First-principles data

According to SevenNet-0 (machine-learned potential), PtAgIr6 (space group P4/mmm) has a cell volume per atom of 15.0 Å^3/atom. At the LDA level, Fe2Al9 (space group P21/c) shows a theoretical electronic band gap of 0.00 eV.